Simulation summary

| formula | system | functional | remark | result |
|---|---|---|---|---|
| Y-doped InGaZnO4 (R3m, 25% of Zn sites substituted, 3.1×10²¹ cm⁻³) | crystal with Ga and Zn in separate layers, periodic array of neutral dopants, at the undoped r2SCAN lattice, no spin-orbit coupling | LAK on r²SCAN geometries | not checked against measurements | penetration of the Fermi level into the conduction band of the impurity-free host with as many electrons in a uniform positive background 1.961 eV |
| 3C-SiC (F-43m) with Bi on 1.56% of the Si sites (7.6×10²⁰ cm⁻³) | periodic array of neutral dopants, at the undoped r2SCAN lattice, no spin-orbit coupling | r²SCAN | not checked against measurements | Fermi level position above the conduction band edge of the undoped host in the rigid-band approximation (RBA) at the same electron count 0.421 eV; DOS(E_F) of the pristine host under equivalent rigid-band electron doping 2.9e+21 per eV per cm³ |
| 3C-SiC (F-43m) with P on 3.7% of the Si sites (1.8×10²¹ cm⁻³) | periodic array of neutral dopants, at the undoped r2SCAN lattice, no spin-orbit coupling | r²SCAN | not checked against measurements | penetration of the Fermi level into the conduction band of the impurity-free host with as many electrons in a uniform positive background 0.712 eV |
| Si3Ge (P-4m2) with a substitutional As concentration of 7.5×10²⁰/cm³ (2.08% of Si lattice sites) | ordered alloy, periodic array of neutral dopants, site beside 2 Si and 2 Ge, at the undoped r2SCAN lattice, site symmetry mm2, no spin-orbit coupling | TASK on r²SCAN geometries | not checked against measurements; another form is close in energy, and other methods may prefer it | Fermi level position above the conduction band edge of the undoped host in the rigid-band approximation (RBA) at the same electron count 0.456 eV; DOS(E_F) of the pristine host under equivalent rigid-band electron doping 4e+21 per eV per cm³ |
| InAs (F-43m) with 6.25% of the In atoms replaced by Sn (1.1×10²¹ cm⁻³) | periodic array of neutral dopants, at the undoped r2SCAN+rVV10 lattice, no spin-orbit coupling | TASK on r²SCAN geometries | not checked against measurements | Fermi level position above the conduction band edge of the undoped host in the rigid-band approximation (RBA) at the same electron count 1.391 eV; DOS(E_F) of the pristine host under equivalent rigid-band electron doping 5.5e+21 per eV per cm³ |
| P63mc ZnO containing 2.6×10²¹ cm⁻³ of Si_Zn substitutional defects (6.25% of Zn sites) | periodic array of neutral dopants, at the undoped r2SCAN lattice, no spin-orbit coupling | TASK on r²SCAN geometries | not checked against measurements; the Fermi level is uncertain | Fermi level relative to the conduction band minimum 2.264 eV |
| Cl-doped SnO2 (P42/mnm, 1.56% of O sites substituted, 8.6×10²⁰ cm⁻³) | periodic array of neutral dopants, at the undoped r2SCAN lattice, site symmetry mm2, no spin-orbit coupling | r²SCAN | not checked against measurements; another form is close in energy, and other methods may prefer it | Fermi level relative to the conduction band minimum 1.103 eV |
| P63mc ZnO containing 2.6×10²¹ cm⁻³ of Br_O substitutional defects (6.25% of O sites) | periodic array of neutral dopants, at the undoped r2SCAN lattice, no spin-orbit coupling | HSE06 on r²SCAN geometries | not checked against measurements; the Fermi level is uncertain | Fermi level relative to the conduction band minimum 1.765 eV |